We ran HSE06-D3(BJ)//r2SCAN+rVV10 on the reaction O-H* + Ge(OEt)4 → O-Ge(OEt)3* + EtOH (first ligand exchange) on hydroxylated α-cristobalite SiO$_{2}$(101) (single silanols, 4.9 OH/nm²) (periodic cell with a 1.63 nm² cross section) and found that its E$_{LUMO}$ of the reacted slab vs. vacuum (any gas-phase product removed) is -0.97 eV.